According to r²SCAN with HSE06 band edges, the phosphorus vacancy in FeSi4P4 [P1] (on the 1a site, fractional coordinates 0.76, 0.64, 0.56) (remark: further charges may be stable) has an emission width at 300 K (hole capture at charge 0) of 0.26 eV.
According to HSE06, fluorine substituting for oxygen in Sn3TiO8 [Immm] (on the 8m position with fractional coordinates 0.24, 0, 0.19) (remark: further charges may be stable) has an emission width at 300 K (hole capture at charge 0) of 0.69 eV.
According to HSE06, Ga vacancy in α-Ga2O3 [R-3c] has an emission width at 300 K (electron capture at charge -2) of 0.73 eV.
According to r²SCAN with HSE06 band edges, zirconium substituting for yttrium in GaY3S6 [Cmc21] (on the 4a site, fractional coordinates 0, 0.1, 0) has an emission width at 300 K (hole capture at charge 0) of 0.31 eV.
At the r²SCAN with HSE06 band edges level, aluminum substituting for titanium in SnTi2O6 [P-31m] (remark: further charges may be stable) shows an emission width at 300 K (electron capture at charge 0) of 0.65 eV.
At the r²SCAN+rVV10 with HSE06 band edges level, antimony substituting for tin in SnLi2Se3 [Cc] shows an emission width at 300 K (electron capture at charge +1) of 0.39 eV.
According to r²SCAN+rVV10 with HSE06 band edges, bromine substituting for sulfur in Ba2P2S6 [P21/c] (Wyck. 4e, frac. coords [0.31, 0.53, 0.25]) has an emission width at 300 K (electron capture at charge +1) of 0.59 eV.
According to r²SCAN with HSE06 band edges, the potassium vacancy in trigonal K2GeF6 (remark: further charges may be stable) has an emission width at 300 K (electron capture at charge 0) of 0.90 eV.